{"formula": "Si(100)-(2×1) surface with every surface dimer terminated by one Cl per atom", "case": "etch step (*Ge)(*Si)SiCl2 + Cl2(g) → (*Si)SiCl3 + *GeCl (Cl2 breaking the Si-Ge back bond; once the site has reacted with 1 Cl2; Ge in place of one of the site's Si neighbours), simulation cell with a 1.18 nm² cross-section parallel to the surface", "xc": "r2SCAN+rVV10", "remark": "includes the strain of a crowded layer", "ZPVE correction to the activation barrier from the adsorbed state [eV]": -0.01, "zero-point energy correction to the transition-state energy, relative to the separated reactants [eV]": 0.02, "zero-point energy correction to the pre-reaction adsorption energy [eV]": 0.02, "change in zero-point energy from the separated reactants to the product [eV]": 0.05}
{"formula": "monoclinic-phase ZrO₂(1̄11) with no adsorbates", "case": "reaction HfCl4 → HfCl3* + Cl* (dissociative adsorption), cell cross-section 1.33 nm² parallel to the surface", "xc": "r2SCAN+rVV10", "difference in zero-point energy between the transition state and the adsorbed state [eV]": 0.00, "zero-point energy correction to the transition-state energy relative to the separated reactants [eV]": 0.03, "ΔZPE_ads before reaction [eV]": 0.03, "zero-point correction to ΔE_rxn, from the separated reactants to the product [eV]": 0.04}
{"formula": "α-cristobalite SiO₂(101) surface with 4.9 single silanols/nm²", "case": "etch step (*O)3Hf(OH) + HF(g) + H2O(g) → (*O)3HfF + H2O(g) + H2O(g) (HF replacing OH, with H2O as the proton's relay; Hf in place of the reacting Si atom), computational cell spanning 1.63 nm² in the surface plane", "xc": "r2SCAN+rVV10", "remark": "the saddle may be that of another motion", "zero-point correction to the activation barrier (from an intermediate) [eV]": -0.04, "ZPE correction to the transition-state energy relative to the separated reactants [eV]": 0.21}
{"formula": "Ge-terminated Si(001)-(2×1), clean apart from the reaction site, with Ge as the top atomic layer", "case": "reaction C2H5* → H* + C2H4(g) (β-hydride elimination; the group's β H atom goes to a surface Ge atom that is two bonds from its site) at the two atoms of one dimer (Ge-C2H5 and Ge-H), cell cross-section 2.36 nm² parallel to the surface", "xc": "r2SCAN+rVV10", "ZPE contribution to the activation energy [eV]": -0.18}
{"formula": "OH-covered wurtzite ZnO(0001) with 5.6 bridging OH groups per nm²", "case": "reaction O-GaMe2* + H2O → O-GaMe(OH)* + CH4 (co-reactant's ligand exchange; following O-H* + GaMe3 → O-GaMe2* + CH4; the grafted Ga is bonded to one O and one OH of the surface), cell cross-section 1.08 nm² parallel to the surface", "xc": "r2SCAN+rVV10", "remark": "the polar slab has an unscreened field", "difference in zero-point energy between the transition state and the adsorbed state [eV]": -0.08, "zero-point energy correction to the transition-state energy relative to the separated reactants [eV]": 0.05, "ΔZPE_ads before reaction [eV]": 0.13, "change in the reaction energy on including ZPE, for separated reactants going to separated products [eV]": 0.10}
{"formula": "β-Si3N4(0001) with 6.0 NH2 and 6.0 NH per nm²", "case": "reaction N-H* + SiH2Cl2 → N-SiH2Cl* + HCl (first ligand exchange), 1.50 nm² cell", "xc": "r2SCAN+rVV10", "remark": "the saddle may be that of another motion", "difference in zero-point energy between the transition state and the adsorbed state [eV]": -0.05, "zero-point energy correction to the transition-state energy relative to the separated reactants [eV]": 0.03}